Computed values

Crystal  Space group  Case  Functional  Remark  Result
Cd4Hg3Te7  No. 5  vanadium atom occupying a cadmium lattice site (site 3 of 4), site fraction 1/8  r2SCAN  -  substitution energy E_sub 0.85 eV
IrCoAl2  No. 123  (1 1 0) slab, slab thickness = 4.1 Å  r2SCAN  doubtful  magnetic moment 0.36 Bohr magnetons per atom
Ti3Cu4Al2  No. 164  (11-20) slab, slab thickness = 6.4 Å  PBEsol  -  density of electronic states g(E) within roughly 0.2 eV on either side of the Fermi level 0.803 states/eV per atom; near-E_F spin polarization -2.51 %; maximum site-projected spin moment 0.626 Bohr magnetons
CaSn2O3  No. 62  -  SevenNet-0+D3(BJ) (machine-learned potential)  -  lowest optical-branch frequency at the BZ center (negative for an imaginary mode) 15.32 cm^-1